Relaxed structures from a DFT study of an O vacancy near the interface of amorphous Al2O3 on ZnO(11-20)

They can include metastable forms and reference structures, such as a clean host or a free molecule. Learned potentials proposed many of the starting structures, and made any amorphous part.

A reaction's end (Al50H2O138Zn64), relaxed in r2SCAN:
254
Lattice="11.2082 0 0 0 10.4233 0 0 0 24.4161" pbc="T T T"
Zn 7.51 2.734 0.248
O 3.934 7.19 0.511
O 9.711 1.752 0.572
Zn 3.823 5.191 0.609
O 7.569 10.084 0.575
Zn 9.565 10.221 0.565
O 1.867 4.637 0.744
O 7.542 4.64 0.701
O 3.785 2.108 0.843
Zn 1.869 2.645 0.783
O 9.476 7.302 0.83
Zn 1.975 7.937 0.753
Zn 7.64 7.958 0.811
O 1.989 9.841 0.782
Zn 3.734 0.099 0.928
Zn 9.303 5.272 0.927
O 6.731 2.116 2.173
Zn 10.351 2.554 2.24
Zn 4.827 7.839 2.248
Zn 1.031 0.004 2.337
Zn 6.737 0.16 2.287
O 4.729 4.685 2.277
Zn 6.637 5.247 2.254
O 4.883 9.83 2.318
O 10.384 9.796 2.321
O 1.044 1.994 2.377
Zn 4.89 2.719 2.387
O 10.409 4.552 2.36
O 1.128 7.213 2.425
O 6.687 7.243 2.354
Zn 10.479 7.841 2.427
Zn 1.038 5.261 2.455
Zn 7.62 2.662 3.84
Zn 3.912 0.017 3.941
Zn 9.483 0.02 3.935
O 3.915 2.003 3.934
O 9.48 1.999 3.911
O 7.588 4.634 3.913
Zn 3.875 5.266 3.949
O 3.919 7.242 3.902
O 7.616 9.829 3.884
Zn 2.036 2.606 3.967
O 2.026 4.587 3.994
Zn 9.464 5.206 3.987
O 9.494 7.186 4.003
Zn 7.628 7.844 3.969
Zn 2.051 7.871 4.019
O 2.037 9.841 3.961
Zn 6.717 0.017 5.53
O 6.722 1.998 5.494
Zn 10.441 2.607 5.519
O 4.825 4.606 5.546
Zn 6.697 5.232 5.547
Zn 4.848 7.829 5.55
O 4.853 9.804 5.536
O 10.44 9.793 5.535
Zn 1.095 0.008 5.578
O 1.103 1.987 5.584
Zn 4.855 2.626 5.551
O 10.437 4.585 5.582
Zn 1.096 5.213 5.619
O 1.113 7.192 5.617
O 6.716 7.21 5.601
Zn 10.446 7.813 5.611
Zn 7.67 2.592 7.118
O 7.651 4.571 7.139
O 7.66 9.789 7.133
Zn 3.91 10.414 7.147
O 3.924 1.972 7.155
O 9.539 1.967 7.155
Zn 2.054 2.593 7.201
O 2.044 4.572 7.22
Zn 3.907 5.206 7.185
Zn 9.519 5.195 7.218
O 3.929 7.183 7.178
O 9.529 7.174 7.241
Zn 2.054 7.81 7.236
Zn 7.664 7.816 7.22
O 2.046 9.786 7.174
Zn 9.526 10.409 7.168
O 6.76 1.94 8.747
Zn 4.901 2.584 8.749
O 4.88 9.757 8.721
O 1.151 1.958 8.838
Zn 10.493 2.595 8.758
O 4.86 4.562 8.791
O 10.463 4.572 8.832
Zn 6.726 5.197 8.753
Zn 4.896 7.785 8.792
O 10.463 9.743 8.764
Zn 1.111 10.396 8.804
Zn 6.74 10.38 8.778
Zn 1.132 5.172 8.867
O 1.14 7.153 8.861
O 6.776 7.171 8.877
Zn 10.473 7.766 8.864
Zn 7.707 2.556 10.345
O 7.676 4.537 10.321
O 2.094 9.719 10.347
Zn 3.936 10.386 10.318
O 4.009 1.947 10.37
O 9.575 1.95 10.371
Zn 2.139 2.569 10.445
Zn 3.922 5.133 10.424
O 4.009 7.107 10.41
Zn 2.144 7.75 10.444
O 7.676 9.714 10.362
Zn 9.522 10.389 10.371
O 2.048 4.55 10.486
Zn 9.561 5.099 10.512
Zn 7.717 7.75 10.515
O 9.601 7.118 10.552
O 4.911 9.691 11.872
O 10.557 9.923 11.947
O 6.803 1.813 12.002
Zn 10.668 2.37 11.955
Zn 6.805 5.068 12.007
O 1.354 1.835 12.107
Zn 4.897 2.474 12.055
O 10.502 4.359 12.09
O 4.905 4.505 12.081
Zn 4.873 7.704 12.081
Zn 10.576 7.833 12.068
Zn 6.805 10.181 12.112
Zn 1.283 10.287 12.078
Zn 1.137 5.104 12.234
O 1.279 7.136 12.152
O 6.771 7.04 12.278
O 8.026 4.117 13.126
O 8.191 9.165 13.134
O 2.645 9.38 13.228
O 9.319 1.534 13.363
O 3.749 1.571 13.363
Al 7.759 2.433 13.391
O 2.475 4.172 13.393
O 3.727 6.78 13.424
Al 4.162 10.277 13.467
Al 4.01 5.028 13.583
Al 2.208 7.724 13.605
H 10.623 8.35 13.621
Al 9.655 10.061 13.626
Al 2.2 2.394 13.74
Al 9.682 4.752 13.712
O 9.251 6.481 13.71
Al 7.819 7.523 13.684
O 0.573 2.821 14.349
O 0.227 5.495 14.334
O 5.641 9.956 14.312
O 11.085 0.179 14.565
Al 10.398 1.886 14.849
O 6.762 1.984 14.764
O 4.934 4.243 14.858
Al 10.753 7.067 14.918
O 9.519 3.614 15.111
O 1.169 8.039 15.062
Al 6.834 0.24 15.335
Al 1.296 4.346 15.266
O 8.591 0.007 15.438
O 7.365 7.323 15.376
H 9.644 8.313 15.371
O 2.426 0.298 15.721
O 2.547 2.95 15.717
O 2.744 5.524 15.739
Al 0.983 9.772 15.683
Al 6.129 3.189 15.898
Al 3.776 4.143 16.259
O 6.875 4.808 16.329
O 4.882 7.721 16.316
Al 6.186 6.468 16.485
O 10.212 1.757 16.621
O 10.216 6.481 16.596
Al 8.738 7.492 16.591
Al 3.144 1.483 16.828
Al 10.068 3.508 16.789
O 4.648 2.691 16.931
O 0.441 4.303 16.888
Al 9.469 0.116 17.036
Al 3.406 6.755 16.979
O 6.328 10.405 17.003
O 11.136 9.723 17.186
O 7.236 2.588 17.287
O 4.62 5.426 17.448
Al 5.003 9.114 17.611
O 1.732 6.846 17.734
O 8.819 8.849 17.749
O 3.942 0.078 17.86
Al 7.474 4.258 17.87
Al 0.199 5.911 17.916
O 7.348 6.827 17.852
O 9.205 4.322 18.128
Al 6.996 1.137 18.22
O 2.148 1.627 18.404
O 3.897 7.89 18.459
O 8.675 0.734 18.597
O 2.809 4.196 18.818
Al 11.075 9.031 18.823
Al 7.619 8.239 18.916
Al 4.539 4.507 19.006
Al 1.331 3.09 19.057
O 10.679 7.298 19.09
Al 2.809 0.165 19.184
O 6.302 4.156 19.2
Al 2.356 7.683 19.16
O 6.143 9.188 19.152
O 1.615 9.266 19.309
O 10.885 2.393 19.381
O 0.388 4.768 19.375
Al 9.984 3.948 19.747
O 6.275 1.482 19.913
Al 9.682 1.262 20.055
O 10.38 9.948 20.188
O 8.642 2.778 20.301
Al 6.97 3.123 20.527
O 2.185 6.656 20.493
O 8.154 7.754 20.512
Al 5.687 10.293 20.475
Al 9.806 6.958 20.613
Al 2.349 4.831 20.653
O 3.889 10.337 20.663
O 1.804 3.069 20.833
O 4.219 4.747 20.75
O 9.463 5.234 20.892
O 6.867 4.39 21.792
O 11.026 7.601 21.759
O 6.63 9.671 21.839
Al 10.871 9.961 21.945
O 1.369 0.204 22.026
O 10.128 1.196 21.962
Al 5.282 5.101 22.097
O 5.448 6.862 22.142
Al 1.599 7.095 22.146
Al 7.097 7.798 22.125
Al 1.648 2.014 22.179
Al 3.115 10.137 22.345
O 1.85 5.273 22.359
Al 8.637 4.953 22.498
O 2.916 8.294 22.535
O 3.288 1.609 22.725
O 8.455 6.788 22.796
O 8.759 3.308 23.108
Al 10.112 2.292 23.355
Al 4.566 7.946 23.404
O 10.168 9.225 23.418
O 0.667 2.835 23.463
O 4.619 4.195 23.493
Al 10.226 7.36 23.537
O 6.118 1.596 23.615
O 10.294 5.321 23.58
O 4.506 9.834 23.566
Al 6.355 10.184 23.604
Al 4.549 2.42 23.666
Al 0.839 5.052 23.749
O 6.38 8.269 23.812
O 0.872 6.981 23.909
